PET-MAD (a learned potential) gives Pd hopping along Si³⁺-Si³⁺-O at a Si(001)/SiO2 interface, model B (entry 1: Si-Si 2.26 Å, Si-O-Si 123°) at -0.5% strain a reaction energy ΔE for the diffusion step of 2.26 eV and a diffusion barrier of 2.29 eV.
PET-MAD (a learned potential) gives oxygen migration along the O–Si⁴⁺–O path in a-SiO2 (model D, site 18, Si–O–Si angles 116° and 148°) a reaction energy ΔE for the diffusion step of 1.14 eV and a diffusion barrier of 2.68 eV.
PET-MAD (a learned potential) predicts that the C diffusion step at the (110) Si/SiO2 boundary (structure D, path Si³⁺→O→Si⁴⁺, across #32, Si-O-Si = 178°) has a reaction energy ΔE for the diffusion step of 1.97 eV and a diffusion barrier of 2.01 eV.
PET-MAD (a learned potential) predicts that Si hopping along Si⁰-Si²⁺-O at a Si(001)/SiO2 interface, model A (entry 47: Si-Si 2.36 Å, Si-O-Si 147°) has a reaction energy ΔE for the diffusion step of -1.12 eV and a diffusion barrier of 0.126 eV.
PET-MAD (a learned potential) gives the Ge jump along Si⁴⁺–O–Si⁴⁺ (a-SiO2, structure G, bridge 27, θ(Si–O–Si) = 131°) a reaction energy ΔE for the diffusion step of 0.752 eV and a diffusion barrier of 0.77 eV.
HSE06 (VASP, on relaxed structures) gives B hopping along Si²⁺-N(for O)-Si⁴⁺ at a Si(001)/SiO2 interface, model A (across 21: Si-O-Si 148°) at +5.0% strain a reaction energy ΔE for the diffusion step of 0.462 eV and a diffusion barrier of 1.87 eV.
r2SCAN (CP2K, on a learned potential's structure) gives Cu hopping along Si⁰-Si³⁺-S(for O) at a Si(111)/SiO2 interface, model E (entry 33: Si-Si 2.43 Å, Si-O-Si 131°) a reaction energy ΔE for the diffusion step of 0.0785 eV and a diffusion barrier of 0.0785 eV.
PET-MAD (a learned potential) gives Be migration along O-Si⁴⁺-O at the Si(001)/SiO2 interface under +5.0% strain (model B, around site 8, Si-O-Si angles 134° and 144°) a reaction energy ΔE for the diffusion step of 0.889 eV and a diffusion barrier of 1.57 eV.
r2SCAN (VASP, on a learned potential's structure) predicts that the B atom moving along the Si(II)–O–Ge linkage, with Ge in place of Si(IV), in model B of the interface between Si(001) and SiO2 strained by -1.2% (across 21, 150° Si–O–Si angle) has a reaction energy ΔE for the diffusion step of -0.425 eV and a diffusion barrier of 0.232 eV.
r2SCAN (CP2K, on a learned potential's structure, spin orbit: False) predicts that the gallium jump along Ge-O-Si(IV), with Ge replacing Si(III), across the 159° Si-O-Si linkage no. 40 in model A of the Si(111)–SiO2 interface has a reaction energy ΔE for the diffusion step of 0.846 eV and a diffusion barrier of 0.846 eV.
r2SCAN (VASP, on a learned potential's structure) predicts that O hopping along NH(for O)-Si⁴⁺-SiH2(for O) at a Si(001)/SiO2 interface, model B (around 23: Si-O-Si 151° and 169°) has a reaction energy ΔE for the diffusion step of -4.15 eV and a diffusion barrier of 0.986 eV.
r2SCAN (VASP, on a learned potential's structure) predicts that P hopping along O-Si⁴⁺-CH2(for O) at a Si(111)/SiO2 interface, model A (around 36: Si-O-Si 159° and 132°) has a reaction energy ΔE for the diffusion step of -0.0835 eV and a diffusion barrier of 3.10 eV.
PET-MAD (a learned potential) predicts that Si hopping along Si²⁺-O-Ge(for Si³⁺) at a Si(001)/SiO2 interface, model A (across 18: Si-O-Si 144°) at +0.7% strain has a reaction energy ΔE for the diffusion step of -0.649 eV and a diffusion barrier of 0.365 eV.
r2SCAN (CP2K, relaxed) gives the Sb atom jumping along Si(0)–Si(III)–O in Si(110)/SiO2 interface model A (entry 43, Si–Si = 2.37 Å, Si–O–Si = 145°) at strain ε = -1.2% a reaction energy ΔE for the diffusion step of 0.805 eV and a diffusion barrier of 0.818 eV.
PET-MAD (a learned potential) gives the S jump across Si–O–Si bridge 30 (144°) of the model C Si(111)–SiO2 interface, following Sn–Te–Ge in place of Si¹⁺–O–Si⁴⁺ a reaction energy ΔE for the diffusion step of 0.144 eV and a diffusion barrier of 0.779 eV.
PET-MAD (a learned potential) gives S diffusion step via Si⁰–Si³⁺–O at the SiO2/Si(110) interface (model D, entry 13, d(Si–Si) = 2.41 Å, ∠Si–O–Si = 127°) a reaction energy ΔE for the diffusion step of 3.89 eV and a diffusion barrier of 4.23 eV.